{"formula": "In2 N3 Sc1", "sg": "No. 71", "case": "(010)-oriented surface, slab thickness = 7.0 Å", "xc": "PET-OMat-S (machine-learned potential)", "γ_surf [J m⁻²]": 0.7}